When B on In's site in ZnInGaO4 (R3m) (ordered model, neutral, B relaxed off the site, like an interstitial beside a vacancy) is calculated with HSE06 hybrid DFT (remark: its small supercell probably lowers the symmetry), the on-site force constant of B (softest direction) is 16.6 eV/Å², the on-site force constant of B (intermediate direction) is 38.0 eV/Å² and the on-site force constant of B (stiffest direction) is 38.1 eV/Å².
When the gas-phase reaction Zr(NMe2)3(OPh) → Zr(NMe2)3 + OPh is calculated with ωB97M-V//PBE0-D3(BJ) (remark: not checked against measurements), the bond dissociation enthalpy at 298 K is 427.5 kJ/mol, the Gibbs energy of reaction at 298 K and 1 bar is 378 kJ/mol, the Gibbs energy of reaction at 500 K and 1 bar is 341 kJ/mol and the Gibbs energy of reaction at 700 K and 1 bar is 304 kJ/mol.
We ran DFT (PBEsol) on Ge (Fd-3m) (in compression along [111], other stresses relaxed) and found that its true compressive stress (at 0.8% compressive strain) is 1.10 GPa, its true compressive stress (at 2% compressive strain) is 2.79 GPa, its true compressive stress (at 4% compressive strain) is 5.67 GPa, its true compressive stress (at 6% compressive strain) is 8.42 GPa, its true compressive stress (at 8% compressive strain) is 11.0 GPa and its true compressive stress (at 10% compressive strain) is 13.6 GPa.
We ran PBE0-D3(BJ)//ωB97X-D3(BJ) on the gas-phase dissociation Cu(OtBu) → Cu + OtBu (remark: not checked against measurements) and found that its bond dissociation energy at 0 K is 2.42 eV.